ErAs deposited on AlN(0001) | r2SCAN meta-GGA | interface energy E<sub>int</sub> 1.67 J m⁻²